Crystal	Space group	System	Method	Remark	Result
gas-phase ion-pair formation e⁻ + Ga(NMe2)2 → Ga(NMe2)⁺ + NMe2⁻ + e⁻	-	-	r²SCAN-D4//ωB97X-D3(BJ)	not checked against measurements	thermodynamic threshold energy at 0 K 7.96 eV
non-crystalline In-Zn oxide of metal composition In:Zn = 1:1	-	Zn atom (bonded to 3 O; to 4 O without the defect; 1.73 Å from the defect) at an O vacancy (charge 0; the missing O was bonded to 1 In and 3 Zn; nearest metals In at 1.7 Å, Zn at 1.7 Å, Zn at 1.7 Å, Zn at 2.6 Å and Zn at 3.3 Å)	LAK on r²SCAN geometries	such values missed their lab check; a learned potential made the glass	⁶⁷Zn NQCC (C_Q) 19.7 MHz
TiN(111)/t-Hf<sub>0.5</sub>Zr<sub>0.5</sub>O<sub>2</sub>(100)/TiN(111) capacitor (P42/nmc film, Ti-terminated electrodes) under short-circuit boundary conditions	-	8 cation planes thick, ordered alloy, clamped to the polar phase's lattice, pseudocubic indices, fourfold axis in the plane along the polar phase's long axis, rock-salt TiN strained to fit the film, abrupt single-domain model, at the narrower of its two interfaces	r²SCAN+rVV10	not checked against measurements	interplanar distance from the film's interfacial cation layer to the nearest electrode plane 2.64 angstrom; Δz<sub>buckling</sub> (first electrode layer) 0.18 angstrom; Bader charge per unit area of the electrode half nearer the interface 5.77 e/nm²; mean QTAIM charge of the outermost O atoms in the film -1.41 e; maximum vertical offset Δz of the film's O from its outermost cations (positive toward the electrode) 1.53 angstrom
tetragonal YSi<sub>2</sub>	-	at the r2SCAN equilibrium geometry	r²SCAN + Boltzmann transport with a constant relaxation time	this method missed its lab check on Hall coefficients for a constant mean free path	ordinary low-field Hall coefficient R<sub>H</sub> for B ∥ a at 295 K (negative for electrons) -0.243 ×10⁻¹⁰ m³/C; 295 K low-field ordinary Hall coefficient (B along c, electrons negative, holes positive) -3.55 ×10⁻¹⁰ m³/C; orientationally averaged weak-field ordinary Hall coefficient at 295 K -1.34 ×10⁻¹⁰ m³/C
MnCl<sub>2</sub> surface with (10-14) orientation	-	reaction Mn* + 2 Cl* + 2 CO(g) → Mn vacancy + MnCl2(CO)2(g) at a top Mn atom (originally bonded to 5 Cl), A = 1.58 nm² per surface cell	rev-vdW-DF2//r²SCAN+rVV10	not checked against measurements; another spin state is close in energy	overall ΔE per removed atom 1.42 eV
clean ruthenium (0001) surface	-	RuO4 adsorbed on a full inhibitor layer of 3-hexyne (bound by hexyne → C6H9* + ½ H2; 3.2 per nm²), less one molecule per cell,, slab cell with a surface area of 1.57 nm²	transition-state theory on r²SCAN+rVV10	not checked against measurements; with estimated vibrations	Arrhenius activation energy E<sub>a</sub>,des for desorption of the intact molecule, T = 250 °C 4.01 eV; log10 of the desorption prefactor of the molecularly adsorbed species in s⁻¹ at 250 °C 17.7; log10(k<sub>des</sub>/s⁻¹) for molecular desorption at 150 °C -30.0; log10(k<sub>des</sub>/s⁻¹) for molecular desorption at 250 °C -20.9; log10(k<sub>des</sub>/s⁻¹) for molecular desorption at 350 °C -14.7
CoSi2	-	A step (close-packed, with a square microfacet) on the (111) surface, fluorite structure, unreconstructed, terrace ending in a whole Si-Co-Si layer, one layer high, from the vicinal (112) surface with terraces 8.7 Å wide, lowest-energy edge termination in PBEsol at midway chemical potentials, whose least coordinated atom is Si with 5 neighbours, with 1 more Si atom per period than the crystal and its terraces would have, for the Si atom with 7 neighbours within 2.76 Å	PBEsol	-	atomic shift from the bulk-truncated position perpendicular to the vicinal plane (positive toward the vacuum) -0.07 angstrom; mean bond-length relaxation (d − d<sub>bulk</sub>)/d<sub>bulk</sub> -2.2 %
wurtzite ZnO	P63mc	Mn on Zn's site, in its lowest form at each charge	r2SCAN	not checked against measurements	relaxation volume in charge state 0 2.7 Å3; slope of the defect formation energy versus biaxial strain in the (001) plane (tensile positive) for charge state 0 -26 meV/%; dE_f/dε (uniaxial stress ∥ [100], tensile ε > 0, q = 0) -7 meV/%
amorphous HfO<sub>2</sub> surface bearing 6.7 OH groups per nm²	-	reaction HfCpCl3 → Hf(C5H5)Cl2* + Cl* (HfCpCl3 = trichloro(cyclopentadienyl)hafnium), slab cell with a surface area of 1.19 nm²	HSE06-D3(BJ)//r²SCAN+rVV10	not checked against measurements; one patch of a glass that a learned potential made	ΔE<sub>r</sub> for forming the adsorbed products from the non-interacting reactants -2.33 eV
gas-phase dissociative electron attachment e⁻ + PCl2(OiPr) → PCl2⁻ + OiPr	-	-	CCSD(T)//ωB97X-D3(BJ)	not checked against measurements	thermodynamic threshold energy at 0 K 2.28 eV
Rh	Fm-3m	substrate-free layer, 1.14 nm thick, parallel to the (100) plane, slab of 6 atomic layers, ordered O adlayer (6.9 atoms/nm²) on the top surface	r2SCAN	-	relaxed d_1,2 (top layer = 1) 1.912 angstrom; relaxed d_2,3 (top layer = 1) 1.888 angstrom; relaxed d_3,4 (top layer = 1) 1.917 angstrom
CW	P-6m2	Mn incorporated on the C sublattice, rich limits set by the pure elements or spontaneous vacancies, ignoring other compounds	RPBE on r²SCAN geometries	not checked against measurements	heat of solution of bulk manganese at the W-rich limit 4.78 eV; heat of solution of bulk manganese at the C-rich limit 5.18 eV
stack of monoclinic HfO2(001) on amorphous SiO2	-	interface #1	TASK	one small model of the interface; the same calculation in HSE06 missed its lab check	valence band offset (VBM of monoclinic HfO2 less that of amorphous SiO2) 0.47 eV; conduction band offset (CBM of amorphous SiO2 less that of monoclinic HfO2) 2.52 eV
non-crystalline In-Ga oxide of metal composition In:Ga = 3:1	-	In atom (bonded to 5 O and 1 H; to 5 O without the defect; 2.00 Å from the defect) at interstitial H (charge -1; as H on metal; nearest metals In at 1.8 Å, In at 2.0 Å, Ga at 2.8 Å, In at 3.0 Å and Ga at 3.7 Å)	r2SCAN	not checked against measurements; a learned potential made the glass; usually not the lowest form at this charge; without the cell's charged background, about 0.2 eV higher per unit of positive charge; with the core hole its sign may differ	initial-state contribution to the In 1s binding energy shift from the average over In atoms in the defect-free film 0.08 eV; initial-state contribution to the In 1s binding energy shift, referenced to the same atom with no defect present -0.16 eV
diamond cubic Si	-	substitutional arsenic (AsSi)	r2SCAN	may be far off, from a poor partition	arsenic Bader net charge at a total defect charge of +1 -1.17 e
gas-phase dissociative electron attachment e⁻ + GeCl2(NMe2)2 → GeCl(NMe2)2⁻ + Cl	-	-	r²SCAN-D4//ωB97X-D3(BJ)	not checked against measurements	thermodynamic threshold energy at 0 K 1.62 eV
TiI3 on Si-terminated C54-TiSi2(111)	-	-	rev-vdW-DF2	this method missed its lab check	adsorption energy (negative values indicate binding) -2.93 eV; ΔE<sub>f</sub> (vs. Ti(s), HI(g), H<sub>2</sub>(g)) -5.32 eV
In-Ga-Zn oxide (amorphous, 1:1:2 metal atomic ratio)	-	Zn atom (bonded to 4 O; 2.31 Å from the defect) at an O vacancy holding two H (charge +2; as one H on metal and a hydroxyl; the missing O was bonded to 3 In and 1 Zn; nearest metals Zn at 1.9 Å, In at 2.0 Å, In at 2.3 Å, In at 2.9 Å and Zn at 3.7 Å)	HSE06 on r²SCAN geometries	such values missed their lab check; a learned potential made the glass	⁶⁷Zn NQCC (C_Q) -17.0 MHz
CoSi	P213	free-standing 0.76 nm thick (111) film, 12 atomic layers, unlike faces with the top one Co-terminated and cut 0.71 Å above the next Si layer	RPBE on rescaled r²SCAN geometries	functionals differ widely on its moments	maximum atomic magnetic moment 0.57 μ_B; min. on-site moment μ<sub>min</sub> (negative if antiparallel to μ<sub>max</sub>) -0.04 μ_B; sum of local magnetic moments per 24-atom cell 3.86 μ_B
Sn_Ni in NiSi<sub>2</sub>(111) (Si-terminated, site depth 3.8 Å)	-	-	rev-vdW-DF2	this method missed its lab check on pure metals; metastable, as a structure with a displaced host atom lies over 1 eV lower	substitution energy (Sn taken from solid α-Sn, Ni returned to ferromagnetic solid Ni) 4.90 eV
amorphous InGaZnO4 of low density (5.53 g/cm³)	-	O atom (bonded to 1 Ga and 3 Zn; 3.14 Å from the defect) at an O vacancy holding one H (charge +1; as H on metal; the missing O was bonded to 1 In, 1 Ga and 1 Zn; nearest metals Zn at 1.9 Å, In at 2.1 Å, Ga at 2.7 Å, Zn at 3.4 Å and Zn at 3.4 Å)	r2SCAN	not checked against measurements; a learned potential made the glass; includes a lasting rearrangement of the glass; without the cell's charged background, about 0.2 eV higher per unit of positive charge; with the core hole its sign may differ	initial-state contribution to the O 1s binding energy shift from the average over O atoms in the defect-free film 0.85 eV; initial-state contribution to the O 1s binding energy shift, referenced to the same atom with no defect present 0.28 eV
polar Pca2₁ phase of ZrO<sub>2</sub> with 6.25 cat.% Sc and 6.25 cat.% Nb	-	zero stress, single Zr<sub>28</sub>Sc<sub>2</sub>Nb<sub>2</sub>O<sub>64</sub> SQS cell, homogeneous polarization switching with polar and spacer layers interchanged	r²SCAN+rVV10	-	mean displacement of the anion sublattice relative to the cation sublattice 0.572 angstrom; effective charge of an anion over its travel -1.98 e
tetragonal-phase (P4mm) PbTiO<sub>3</sub>(001) with SrO-terminated SrRuO<sub>3</sub>(001) top and bottom contacts shorted together	-	21 cation planes thick, ending in TiO2, cubic perovskite SrRuO3 strained to fit the film, abrupt single-domain model, planes counted from the interface that the polarization points away from	r²SCAN+rVV10	not checked against measurements	polar cation–anion off-centring along the film normal in cation layer 13 0.19 angstrom; polar cation–anion off-centring along the film normal in cation layer 14 0.23 angstrom; polar cation–anion off-centring along the film normal in cation layer 15 0.19 angstrom; polar cation–anion off-centring along the film normal in cation layer 16 0.23 angstrom; polar cation–anion off-centring along the film normal in cation layer 17 0.19 angstrom; polar cation–anion off-centring along the film normal in cation layer 18 0.23 angstrom
V_O–2H complex near the a-SiO<sub>2</sub>/a-InGaZnO<sub>4</sub> interface in model 2	-	3.2 Å from interface 1 on the amorphous InGaZnO<sub>4</sub> side	r2SCAN	one site in one model; a nearby site is lower; a lower state of another sort isn't counted; a lower structure may be missing; the passivant doesn't stay bonded at the defect; not checked against measurements	binding energy of 2 H relative to free atoms (positive = bound), in charge state +2 before and after 6.26 eV
dissociative electron ionisation of an isolated PO<sub>2</sub>Br molecule giving neutral PO<sub>2</sub>, Br⁺ and 2 outgoing electrons	-	-	ωB97M-V//ωB97X-D3(BJ)	not checked against measurements	thermodynamic threshold energy at 0 K 14.47 eV
zinc-blende InP	F-43m	Nb on In's site, neutral, 2 unpaired electrons, 1e20 defects/cm³	HSE06 (partly with r²SCAN force constants) + T-matrix and Boltzmann transport	the same calculation in r2SCAN missed its lab check; leaves out scattering by the defect's spin or reorientation; from a small supercell, whose images affect the defect strongly	lattice thermal conductivity κ<sub>L</sub> at 300 K in the mass-only approximation for defect scattering 63.5 W m-1 K-1; κ<sub>L</sub> (300 K, defect IFC perturbation only) 49.3 W m-1 K-1
the gas-phase reaction CF2CCHC(CF2)OH → CF2CCC(CF2)OH + H	-	-	rev-vdW-DF2//PBE0-D3(BJ)	not checked against measurements	reaction enthalpy at 298 K 368.8 kJ/mol
the reaction CHCHO* → CHCO* + H* on W(110)	-	-	r²SCAN+rVV10//rev-vdW-DF2	not checked against measurements	reaction energy at infinite separation of the adsorbed species -0.66 eV
a-HfO<sub>2</sub> between two TiN(001) contacts (5.2 extra O/nm²)	-	Hf atom (bonded to 7 O at 2.02 to 2.54 Å; 3.4 Å into the amorphous HfO2 from the electrode's outer plane) in a stack	r2SCAN	one small model of the interface; the stack has a lower, rebuilt form	ground-state net Bader charge on the hafnium atom 2.71 e; electron gain on the core-hole atom in bands within about 1 eV of the Fermi level 0.14
NiAl	Pm-3m	glide by [001] on the (110) slip plane, 2% in-plane biaxial compression	RPBE on r²SCAN geometries	not checked against measurements	unstable stacking energy, atoms relaxed only perpendicular to the fault plane 1132 mJ/m²
•Si≡C3 defect near the SiO<sub>2</sub>/4H-SiC(1-100) interface	-	0.2 Å into the 4H-SiC from interface 1, total charge 0, reaction: Si• + H2 → Si-H + H	RPBE	one path at one site in one model; the end was held apart, and is no minimum; the same calculation in HSE06 missed its lab check	reaction energy (negative = exothermic) 1.17 eV
reaction Mo(CH2CHCH2)Cp(CO)2* → MoCp(CO)2* + CH2CHCH2* on Mo(110) precovered with 4.6 H per nm²	-	lateral cell area: 1.75 nm²	harmonic transition-state theory on RPBE//rev-vdW-DF2	a bond is so stretched that an adsorbate may be little more than its pieces; an adsorbed state may be short-lived; only an estimate, as no saddle converged; may be too fast, as any rise to the separated fragments isn't counted	log10 of the forward rate coefficient in s⁻¹ at 200 °C 11.3; log10 of the forward rate coefficient in s⁻¹ at 300 °C 11.5; log10 of the forward rate coefficient in s⁻¹ at 400 °C 11.7